Crystal; Space group; Case; Theory; Remark; Calculated VBM–CBM gap [eV]; measured
Cd3Y3Au2Ag; P-62m; -; HSEsol+SOC; -; 0.00; -
Ru5 Sc6 Sn1; Immm; -; HSE06; -; 0.00; -
Co1 P1 Ta1; Pnma; -; PBEsol; -; 0.00; -
Al3 Au1 Pt2 Zr3; P-62m; (10-10) surface plane, t_film = 11.8 Å; HSE12s; -; 0.00; -
Ga1 Mg2; P-62m; (10-10) surface plane, t_film = 9.4 Å; PBEsol; -; 0.00; -
Cs1 Mo2 O8 V1; P-3m1; (10-10) surface plane, t_film = 4.9 Å; PBEsol+DMFT; -; 0.60; -
Nb1 Pd4; I4/m; (100) surface plane, t_film = 12.5 Å; r2SCAN; -; 0.00; -
ZrV4Ru5; P4/mmm; (110) surface, 6.3 Å film; HSE06; -; 0.00; -
Au1 Ga1; -; (10-10) thin film, ca. 10 Å thick, outermost gallium exchanged for indium; HSEsol+SOC; -; 0.00; -
Ta3Mo; -; (001) film, about 11 Å thick ({332} on the underlying cubic axes), with Nb for the outermost Ta; HISS; -; 0.00; -
Al4 Co1 Ir2 Ni1; C2/m; -; HSE06; -; 0.00; -
In1 Ir1 O4; P2_1/c; (001) surface plane, t_film = 10.5 Å; PBEsol; -; 0.00; -
Ba1 Pt4 Si4; I4/m; -; MS0; -; 0.00; -
Al1 As4 S16 Sc3; I-4; -; r2SCAN; -; 1.59; -
Rb4IrO4; C2/m; -; PBEsol; doubtful: two programs disagree under PBEsol; 0.29; -
Au2 Sn2 Sr1; P2_1/m; (100) surface plane, t_film = 9.5 Å; r2SCAN+SOC; -; 0.00; -
CoTeO3; Pnma; -; PBEsol+DMFT; not the ground state; 3.75; -
Co1 Ir1; I4_1/amd; -; HISS; -; 0.00; -
Ni3Ti-type TiPt3; -; (0001) surface plane, t_film = 4.5 Å; PBEsol; -; 0.00; -
Hf1 In1 Pd2; -; (110) thin film, ca. 10 Å thick, outermost indium exchanged for aluminum; HSE06; -; 0.00; -
1T-PtS2; P-3m1; -; LDA; -; 0.46; band gap 0.95 eV (layer-type structure)
alpha-iron disilicide; -; (101) surface plane, t_film = 7.1 Å; HSE06; -; 0.00; bulk FeSi2 (β, Cmce): band gap 0.85 eV (direct)
Au1 Cu1 N1 Ni2; P4/mmm; -; HSE06; -; 0.00; -
Y2IrSi; Amm2; -; HSE06; -; 0.00; -